{"compound": "Ba3RaTe4", "space_group": "Pm-3m", "method": "r²SCAN", "atomic volume [Å^3/atom]": 45.1}
{"compound": "FePd7", "space_group": "Fm-3m", "system": "neutral Fe(Pd) (next to 12 Pd), supercell size: 32 atoms, chemical potential limit: Fe-rich", "method": "HSE", "remark": "doubtful: it includes the strain energy of another functional's geometry", "formation energy E_f [eV]": -1.76}
{"compound": "Ti2RuAl3", "space_group": "P63/mmc", "system": "neutral V(Ti), 36-atom supercell, elemental reference states", "method": "rev-vdW-DF2", "remark": "doubtful: it includes the strain energy of another functional's geometry", "formation energy E_f [eV]": 2.60}
{"compound": "Sn2GeSi2", "space_group": "P-1", "system": "Bi substituting for Sn (next to 1 Ge, 2 Si and 1 Sn), 1 in 12", "method": "GGA-PBEsol", "density of states within about 0.4 eV of the Fermi energy [states/eV per atom]": 0.181}
{"compound": "Nb4W5", "space_group": "I4/mmm", "system": "(100) slab, 14.4 Å thick film", "method": "PET-OMat-S (machine-learned potential)", "specific surface energy [J m-2]": 3.37}
{"compound": "Mo3ReS7Te", "space_group": "Pm", "method": "HSE", "remark": "doubtful: the cells may be in different spin or electronic states, so their differences needn't come from the stated change", "density of states within about 0.4 eV of the Fermi energy [states/eV per atom]": 0.081, "electron spin polarization in an energy window around EF [%]": 38.53, "highest spin moment of any atom [μ_B]": 0.588}
{"compound": "Ba3ScZr2O9", "space_group": "P-3m1", "system": "neutral O vacancy (next to 1 Sc and 1 Zr), 30-atom cell, from the pure elements", "method": "r²SCAN", "remark": "doubtful: it includes the strain energy of another functional's geometry", "formation energy E_f [eV]": 0.33}
{"compound": "TaMo3", "space_group": "P-1", "system": "W substituting for Mo (site 3 of 4), 1 in 24", "method": "MACE-MPA-0 (machine-learned potential)", "substitution energy E_sub [eV]": 0.09}
{"compound": "La5CuBi3", "space_group": "P63/mcm", "system": "Ca(La) (8-fold site), 1 in every 20 substituted", "method": "r²SCAN", "remark": "doubtful: the cells may differ in a second way, such as a distortion that only some of them made, so their differences needn't come from the stated change", "density of states within about 0.4 eV of the Fermi energy [states/eV per atom]": 0.951}
{"compound": "Mo2Rh2Pt5", "space_group": "C2/m", "method": "optB88-vdW", "remark": "doubtful: it includes the strain energy of another functional's geometry", "heat of formation [eV per atom]": -0.26}
{"compound": "BaNi2Si", "space_group": "Pmmn", "system": "(100) surface, 10.0 Å film", "method": "r²SCAN", "work function φ [eV]": 2.64}
{"compound": "ordered Cd0.5Zn0.5Te", "space_group": "P3m1", "system": "neutral Zn(Cd), 36-atom supercell, elemental reference states", "method": "SevenNet-l3i5 (machine-learned potential)", "formation energy E_f [eV]": -0.06}
{"compound": "Sc2SbS", "space_group": "R-3m", "system": "(11-20) slab, 9.5 Å thick film", "method": "DFT-LDA", "density of states within about 0.2 eV of the Fermi energy [states/eV per atom]": 0.487}
{"compound": "BiSO", "space_group": "I4/mmm", "system": "(100) slab, 7.8 Å thick film", "method": "r²SCAN", "specific surface energy [J m-2]": 0.49}
{"compound": "Ca5CoO6", "space_group": "C2/m", "system": "neutral H interstitial, 36-atom cell, from the pure elements", "method": "DFT-LDA", "remark": "doubtful: it includes the strain energy of another functional's geometry", "formation energy E_f [eV]": -0.17}
{"compound": "Zn2SnO4", "space_group": "Cmmm", "system": "(110) slab, 4.8 Å thick film", "method": "rigid-ion Morse (force field)", "specific surface energy [J m-2]": 0.81}
{"compound": "HfZr3Nb", "system": "(010) film, slab thickness of about 14 Å, indexed in the ordered cell, Zr atoms nearest the surface replaced with Ti", "method": "HSE03", "work function φ [eV]": 3.93}
{"compound": "Fe2Co", "space_group": "I4/mmm", "method": "LDA+SOC", "magnetization M [μB per atom]": 2.29}
{"compound": "MgHg4STe2Se2", "space_group": "Pm", "method": "GGA-PBEsol", "enthalpy of mixing ΔH_mix from the R3m end members MgHg4SSe4 and MgHg4STe4 [meV/atom]": 6.253}
{"compound": "ZrTiTe4", "space_group": "P2/m", "method": "vdW-DF3-opt1", "density of states within about 0.4 eV of the Fermi energy [states/eV per atom]": 0.466}
{"compound": "Ti4Ga5Sn", "space_group": "P4/m", "system": "(110) slab, 17.9 Å thick film", "method": "HSE", "density of states within about 0.2 eV of the Fermi energy [states/eV per atom]": 0.422}
{"compound": "Rh3Bi2S2", "space_group": "I213", "system": "Br(S), 1 in every 8 substituted", "method": "MS-PBEl", "density of states within about 0.4 eV of the Fermi energy [states/eV per atom]": 0.492}
{"compound": "Mg3Se2Te", "space_group": "Cc", "system": "(010) slab, 6.5 Å thick film", "method": "HISS", "remark": "doubtful: it includes the strain energy of another functional's geometry", "specific surface energy [J m-2]": 0.46}
{"compound": "Nb3Al2C", "space_group": "P4132", "system": "(001) slab, 5.3 Å thick film", "method": "MVS", "work function φ [eV]": 3.83}
{"compound": "ScHf3Zn8", "space_group": "P3m1", "system": "neutral Hf vacancy (next to 4 Hf and 12 Zn), 36-atom cell", "method": "r²SCAN", "density of states within about 0.4 eV of the Fermi energy [states/eV per atom]": 0.748}
{"compound": "Pd8Al2Sb", "space_group": "C2/m", "system": "(100) slab, 13.2 Å thick film", "method": "HSE03", "work function φ [eV]": 4.47}
{"compound": "BaAu2SnS4", "space_group": "I222", "system": "O(S), 1 in every 16 substituted", "method": "r²SCAN+D3(BJ)", "remark": "doubtful: it includes the strain energy of another functional's geometry", "substitution energy E_sub [eV]": -0.58}
{"compound": "Ca3N2", "space_group": "P-3m1", "system": "(10-11) surface, 8.9 Å film", "method": "r²SCAN", "electron affinity [eV]": 1.36}
{"compound": "TiCuSn4", "space_group": "P4/mcc", "method": "r²SCAN", "remark": "without LO-TO splitting", "maximum zone-center phonon frequency (no LO-TO splitting) [cm⁻¹]": 286}
{"compound": "TiAg3Zn12", "space_group": "P4/mmm", "method": "GGA-PBEsol", "density of states within about 0.4 eV of the Fermi energy [states/eV per atom]": 0.291}
{"compound": "Sn3PbSe2Te2", "space_group": "Fmm2", "method": "DFT-LDA", "remark": "doubtful: it includes the strain energy of another functional's geometry", "enthalpy of mixing ΔH_mix from the Pmm2 end members Pb2SeTe and Sn2SeTe [meV/atom]": 6.771}
{"compound": "WPt2", "space_group": "Cmcm", "system": "(001) slab, 11.3 Å thick film", "method": "HSE", "calculated band gap [eV]": 0.00}